Q: What does r²SCAN give for tetragonal NiPd4Cu [P4/mmm, tetragonal]?
A: The volume-normalised absorption cross-section of a small spherical particle in water over 400–700 nm is 18 μm²/μm³ and the volume-normalised absorption cross-section of a small spherical particle in water over 700–1350 nm is 3.3 μm²/μm³.

Task: estimate the r²SCAN result for tetragonal Sr2Pd3Ga4Sn [P-4m2, tetragonal].
Answer: volume-normalised absorption cross-section of a small spherical particle in water over 400–700 nm 25 μm²/μm³ and volume-normalised absorption cross-section of a small spherical particle in water over 700–1350 nm 5.5 μm²/μm³

Q: What does r²SCAN give for tetragonal CaB4 [P4/mbm, tetragonal]?
A: The volume-normalised absorption cross-section of a small spherical particle in water over 400–700 nm is 12 μm²/μm³ and the volume-normalised absorption cross-section of a small spherical particle in water over 700–1350 nm is 7.5 μm²/μm³.

Task: estimate the r²SCAN result for tetragonal La2Rh4PtGe3 [P-4m2, tetragonal].
Answer: volume-normalised absorption cross-section of a small spherical particle in water over 400–700 nm 18 μm²/μm³ and volume-normalised absorption cross-section of a small spherical particle in water over 700–1350 nm 4.9 μm²/μm³

Q: What does r2SCAN+rVV10 give for monoclinic BaLaCl4 [C2/c, monoclinic]?
A: The volume-normalised absorption cross-section of a small spherical particle in water over 400–700 nm is 13 μm²/μm³ and the volume-normalised absorption cross-section of a small spherical particle in water over 700–1350 nm is 7.4 μm²/μm³.

Task: estimate the r²SCAN result for monoclinic Sc3Zr2N4 [C2/m, monoclinic].
Answer: volume-normalised absorption cross-section of a small spherical particle in water over 400–700 nm 26 μm²/μm³ and volume-normalised absorption cross-section of a small spherical particle in water over 700–1350 nm 7.6 μm²/μm³

Q: What does r²SCAN give for orthorhombic WCoB [Pnma, orthorhombic]?
A: The volume-normalised absorption cross-section of a small spherical particle in water over 400–700 nm is 10 μm²/μm³ and the volume-normalised absorption cross-section of a small spherical particle in water over 700–1350 nm is 2.9 μm²/μm³.

Task: estimate the r²SCAN result for orthorhombic PrNiGe2 [Cmcm, orthorhombic].
Answer: volume-normalised absorption cross-section of a small spherical particle in water over 400–700 nm 15 μm²/μm³ and volume-normalised absorption cross-section of a small spherical particle in water over 700–1350 nm 6.7 μm²/μm³

Task: estimate the r²SCAN result for rhombohedral SrNiCuGa [R3m, rhombohedral].
Answer: volume-normalised absorption cross-section of a small spherical particle in water over 400–700 nm 29 μm²/μm³ and volume-normalised absorption cross-section of a small spherical particle in water over 700–1350 nm 5.9 μm²/μm³

Q: What does r²SCAN give for monoclinic Y2Mg2Ge3 [C2/m, monoclinic]?
A: The volume-normalised absorption cross-section of a small spherical particle in water over 400–700 nm is 15 μm²/μm³ and the volume-normalised absorption cross-section of a small spherical particle in water over 700–1350 nm is 6.2 μm²/μm³.

Task: estimate the r²SCAN result for CaSn [Cmcm].
Answer: volume-normalised absorption cross-section of a small spherical particle in water over 400–700 nm 13 μm²/μm³ and volume-normalised absorption cross-section of a small spherical particle in water over 700–1350 nm 4.4 μm²/μm³

Task: estimate the r²SCAN result for VNi2P3 [Pmc21].
Answer: volume-normalised absorption cross-section of a small spherical particle in water over 400–700 nm 12 μm²/μm³ and volume-normalised absorption cross-section of a small spherical particle in water over 700–1350 nm 5.2 μm²/μm³

Task: estimate the r²SCAN result for monoclinic Ca3Pt3Ge [C2/m, monoclinic].
Answer: volume-normalised absorption cross-section of a small spherical particle in water over 400–700 nm 21 μm²/μm³ and volume-normalised absorption cross-section of a small spherical particle in water over 700–1350 nm 6.7 μm²/μm³

Q: What does r²SCAN give for monoclinic Ni2AlSi [P21, monoclinic]?
A: The volume-normalised absorption cross-section of a small spherical particle in water over 400–700 nm is 13 μm²/μm³ and the volume-normalised absorption cross-section of a small spherical particle in water over 700–1350 nm is 4.5 μm²/μm³.

Task: estimate the r²SCAN result for tetragonal Y2Pd5Sn2 [P4/mmm, tetragonal].
Answer: volume-normalised absorption cross-section of a small spherical particle in water over 400–700 nm 19 μm²/μm³ and volume-normalised absorption cross-section of a small spherical particle in water over 700–1350 nm 4.0 μm²/μm³

Task: estimate the r²SCAN result for cubic MnRh2Zn [Fm-3m, cubic].
Answer: volume-normalised absorption cross-section of a small spherical particle in water over 400–700 nm 14 μm²/μm³ and volume-normalised absorption cross-section of a small spherical particle in water over 700–1350 nm 5.0 μm²/μm³